First-principles data

1. Cd1 Cu2 S1 Se3 Si1 in #8: r²SCAN volume 21.5 Å³/atom
2. La1 Te3 Y1 in #63: ensemble Monte Carlo (on r2SCAN's valleys corrected by HSE06) electron mobility along the field by Monte Carlo 120 cm²/(V s), mean velocity of electrons over their first 50 nm at 100 kV/cm 1.06 10⁷ cm/s
3. α-germanium monosulfide: r2SCAN+D4 energy of formation -0.28 eV/atom; vs expt.: formation enthalpy = -69 kJ/mol (298 K)
4. Al1 V4 W3 in #47: r²SCAN energy of formation -0.14 eV/atom
5. P4 Si3 in #121: DD-r2SCANH excess of the least direct gap over the band gap by DD-r2SCANH 0.21 eV
6. Ag2 Ba4 O7 in #14: r2SCAN+U share of the heat-carrying phonons' scattering that is by four-phonon collisions at 300 K by the Boltzmann equation in r2SCAN+U 14.0 %
7. La1 Ni1 Si2 in #63, (131) face, no spin: PBEsol work function 3.60 eV
8. Hf2 Pd1 in #140: r²SCAN net moment 0.00 μB/atom
9. Cu2ZnGeTeS3 in P1, temperature: 600, bands: hse06, carriers: electrons, doping: 19: strained cells' levels (r2SCAN, without spin-orbit coupling) electrons' deformation potential 5.7 eV
10. Mg3TeO6 in R-3, (11-20) surface: r²SCAN ionization energy 5.78 eV
11. Cu1 Sb3 Ti2 in #115: r2SCAN+rVV10 shear modulus 56 GPa, Young's modulus 143 GPa
12. Cu3In2 in P-3m1: r2SCAN, for its lowest face surface energy 1.04 J/m², work function 4.35 eV
13. Ba1 Ni2 Si2 in #63: r²SCAN energy of formation -0.59 eV/atom
14. Sr3GaGe3 in Imm2: r²SCAN density 4.79 g/cm³, energy above competing phases 20 meV/atom, cohesive energy 3.50 eV/atom, states at Fermi level 0.38 per eV per atom
15. Sc3MgRu2 in P4/mmm: PBEsol shear modulus 44 GPa, Young's modulus 112 GPa
16. Cu2MgSnSe4 in I-4: DD-RSH-CAM with spin-orbit coupling calculated band gap 1.25 eV
17. B2 Mg1 O6 Ti1 in #148: r²SCAN density 3.47 g/cm³, energy above competing phases 13 meV/atom, cohesive energy 6.48 eV/atom
18. Gd1 Si1 Ta1 in #129: r²SCAN energy of formation -0.66 eV/atom
19. Sb3 Sn3 Y10 in #189: r²SCAN calculated band gap 0.00 eV
20. Al1 Y1 Zn11 in #44, spin-orbit: if heavy: r²SCAN resistivity at 300 K of a square wire 8 nm wide in r2SCAN, with any correction for spin-orbit coupling 17.1 μΩ cm
21. Zn2SiTe4 in I-42m: Boltzmann equation in r2SCAN+rVV10 share of the lattice thermal conductivity that is tunnelling between modes at 300 K by the Boltzmann equation in r2SCAN 1.00 %, ratio of the best direction's lattice thermal conductivity to the worst's at 300 K by the Boltzmann equation in r2SCAN 1.45, lattice thermal conductivity in its worst direction at 300 K by the Boltzmann equation in r2SCAN 4.73 W/(m K), mean width of the phonons, as a share of their frequency, at 300 K by the Boltzmann equation in r2SCAN 1.00 %, mean lattice thermal conductivity in r2SCAN with dispersion forces at 300 K 5.43 W/(m K)
22. Y3GeN2 in P63/mmc: r²SCAN bulk modulus 125 GPa
23. magnesium chromite in #227: r2SCAN+U+rVV10 density 4.43 g/cm³, energy above competing phases -44 meV/atom; vs expt.: density = 4.415 g/cm³ (picrochromite, spinel, 299 K, X-ray diffraction)
24. In5 Te6 in #12, (130) face: r2SCAN+rVV10 surface energy 0.45 J/m2
25. Ag1 Al2 Cu1 Te4 in #82: r²SCAN energy of formation -0.42 eV/atom
26. As1 Au1 Ca1 in #194: r²SCAN energy of formation -1.00 eV/atom
27. F10 Hg1 O2 Te2 in #15: r2SCAN+rVV10 Fröhlich coupling α of the electrons 3.31, binding of the electrons' large polaron 129.3 meV, mass of the electrons' large polaron 1.800 mₑ, Fröhlich coupling α of the holes 14.36, mean energy of the longitudinal polar phonons 37 meV, static permittivity behind the polarons 3.9
28. germanium monoxide in #19, (010) face: r²SCAN ionization energy 5.57 eV
29. Rh6In2Si in Fm-3m, (110) surface: r²SCAN work function 4.54 eV
30. B4 Co2 Cr1 in #71: r²SCAN density 6.68 g/cm³, energy above competing phases 4 meV/atom, cohesive energy 5.67 eV/atom, states at Fermi level 0.24 per eV per atom
31. barium zincate in #152: r2SCAN+rVV10 lowest optical vibration at Γ 78 cm⁻¹, highest vibration at Γ, with the longitudinal shift 640 cm⁻¹
32. Rh12 Si7 Sr2 in #174, compare: mixture: RPBE against the same mixture relaxed again energy in RPBE above the mixture of its competing phases -4 meV per atom